Computed values

compound	case	functional	remark	result
a-Si3N4 with an areal density of 4.3 per nm² for NH2 and 4.3 per nm² for NH	reaction N-H* + Hf(NMe2)4 → N-Hf(NMe2)3* + HNMe2 (Hf(NMe2)4 = tetrakis(dimethylamido)hafnium) at a full inhibitor layer of 2,2,6,6-tetramethyl-3,5-heptanedione (enol) (bound by Hthd + NH2* → C11H19O2* + NH3; 1.7 per nm²), less one molecule per cell,, 1.16 nm² periodic slab, gas held at 10 Pa	transition-state theory on ωB97M-V//r2SCAN+rVV10	not checked against measurements; its edge-sharing tetrahedra may be unusually reactive; one patch of a glass that a learned potential made; the reference layer relaxed to a lower form; the slab has a lower form; with estimated vibrations	log₁₀ of the net reaction rate per surface site (s⁻¹) at 150 °C, side reactions ignored -6.6; log₁₀ of the net reaction rate per surface site (s⁻¹) at 250 °C, side reactions ignored -6.8; log₁₀ of the net reaction rate per surface site (s⁻¹) at 350 °C, side reactions ignored -7.0
a-SiO2 with an OH site density of 4.1 sites/nm²	reaction O-H* + HfCp(NMe2)3 → O-Hf(C5H5)(NMe2)2* + HNMe2 (HfCp(NMe2)3 = (cyclopentadienyl)tris(dimethylamido)hafnium) at a full inhibitor layer of HCOOH (bound by HCOOH + OH* → CHO2* + H2O; 4.1 per nm²), less one molecule per cell,, 1.45 nm² periodic slab, gas held at 10 Pa	transition-state theory on r2SCAN+rVV10	not checked against measurements; from a constrained structure, not a true saddle; one patch of a glass that a learned potential made; other bonds change too; the slab has a lower form; with estimated vibrations	log₁₀ of the net reaction rate per surface site (s⁻¹) at 150 °C, side reactions ignored 4.1; log₁₀ of the net reaction rate per surface site (s⁻¹) at 250 °C, side reactions ignored 4.1; log₁₀ of the net reaction rate per surface site (s⁻¹) at 350 °C, side reactions ignored 4.0
a-Al2O3 with an OH site density of 7.2 sites/nm²	reaction C4H12NSi* + H2 → C4H13NSi + H* at a full inhibitor layer of bis(dimethylamino)dimethylsilane (bound by SiMe2(NMe2)2 + H* → SiC4H12N* + C2H7N; 1.8 per nm²), 1.11 nm² periodic slab, gas held at 10 Pa	transition-state theory on optB88-vdW//r2SCAN+rVV10	r2SCAN+rVV10 missed its lab check on layers' densities and losses; one patch of a glass that a learned potential made; the slab has a lower form; with estimated vibrations	log₁₀ of the net reaction rate per surface site (s⁻¹) at 150 °C, side reactions ignored -26.4; log₁₀ of the net reaction rate per surface site (s⁻¹) at 250 °C, side reactions ignored -20.6; log₁₀ of the net reaction rate per surface site (s⁻¹) at 350 °C, side reactions ignored -16.7; log₁₀ of the net reaction rate per surface site (s⁻¹) at 450 °C, side reactions ignored -13.8
bare W(110)	reaction [C4H11O3P]* + Mo(PhEt)2 → [C4H11O3P]Mo(PhEt)* + PhEt (Mo(PhEt)2 = bis(ethylbenzene)molybdenum) at a full inhibitor layer of butylphosphonic acid (bound by BuPO3H2 → PC4H10O3* + ½ H2; 5.4 per nm²), 1.48 nm² cell, gas at 10 Pa	transition-state theory on r2SCAN+rVV10	not checked against measurements; from a constrained structure, not a true saddle; the final products' energy is unknown; with estimated vibrations	log₁₀ of the net reaction rate per surface site (s⁻¹) at 150 °C, side reactions ignored -75.1; log₁₀ of the net reaction rate per surface site (s⁻¹) at 250 °C, side reactions ignored -61.4; log₁₀ of the net reaction rate per surface site (s⁻¹) at 350 °C, side reactions ignored -52.0
a-HfO2 with an OH site density of 6.7 sites/nm²	reaction O-H* + Si(nPr)(OMe)3 → O-Si(nPr)(OMe)2* + MeOH (Si(nPr)(OMe)3 = trimethoxy(propyl)silane), 1.19 nm² periodic slab, gas held at 10 Pa	transition-state theory on rev-vdW-DF2//r2SCAN+rVV10	this method missed its lab check on sticking probabilities; one patch of a glass that a learned potential made; other bonds change too	log₁₀ of the net reaction rate per surface site (s⁻¹) at 150 °C, side reactions ignored 1.6; log₁₀ of the net reaction rate per surface site (s⁻¹) at 250 °C, side reactions ignored 0.2; log₁₀ of the net reaction rate per surface site (s⁻¹) at 350 °C, side reactions ignored -0.8; log₁₀ of the net reaction rate per surface site (s⁻¹) at 450 °C, side reactions ignored -1.4
clean Ru(0001)	reaction [C4H7O]* + Ru(PhEt)(Et-chd) → [C4H7O]Ru(PhEt)* + Et-chd (Ru(PhEt)(Et-chd) = (1-ethyl-1,4-cyclohexadiene)(ethylbenzene)ruthenium) at a full inhibitor layer of butanal (bound by butanal → C4H7O* + ½ H2; 3.8 per nm²), less one molecule per cell,, 1.57 nm² periodic slab, gas held at 10 Pa	transition-state theory on optB88-vdW//r2SCAN+rVV10	not checked against measurements; a spectator ligand has slipped on or left its metal; from a constrained structure, not a true saddle; with estimated vibrations	log₁₀ of the net reaction rate per surface site (s⁻¹) at 150 °C, side reactions ignored -6.3; log₁₀ of the net reaction rate per surface site (s⁻¹) at 250 °C, side reactions ignored -5.1; log₁₀ of the net reaction rate per surface site (s⁻¹) at 350 °C, side reactions ignored -4.3
clean Cu(111)	reaction Ru(tmm)(CO)3 → Ru(tmm)(CO)2* + CO* (Ru(tmm)(CO)3 = tricarbonyl(trimethylenemethane)ruthenium) at a full inhibitor layer of benzenethiol (bound by PhSH → C6H5S* + ½ H2; 5.4 per nm²), less one molecule per cell,, 1.48 nm² periodic slab, gas held at 10 Pa	transition-state theory on r2SCAN+rVV10	not checked against measurements; a higher saddle may lie on the way; a lower path may exist; the inhibitors move aside, over an unknown barrier; the product can fall back, so it assumes a further step that takes 1 s; with estimated vibrations	log₁₀ of the net reaction rate per surface site (s⁻¹) at 150 °C, side reactions ignored -46.1; log₁₀ of the net reaction rate per surface site (s⁻¹) at 250 °C, side reactions ignored -39.8; log₁₀ of the net reaction rate per surface site (s⁻¹) at 350 °C, side reactions ignored -35.5
clean Mo(110)	reaction MoO2Cl2 → MoO2Cl* + Cl* at a full inhibitor layer of aniline (bound by aniline → C6H6N* + ½ H2; 2.6 per nm²), less one molecule per cell,, 1.54 nm² periodic slab, gas held at 10 Pa	transition-state theory on rev-vdW-DF2//r2SCAN+rVV10	not checked against measurements; the product can fall back, so it assumes a further step that takes 1 s; with estimated vibrations	log₁₀ of the net reaction rate per surface site (s⁻¹) at 250 °C, side reactions ignored -0.8; log₁₀ of the net reaction rate per surface site (s⁻¹) at 400 °C, side reactions ignored -0.6; log₁₀ of the net reaction rate per surface site (s⁻¹) at 550 °C, side reactions ignored -0.5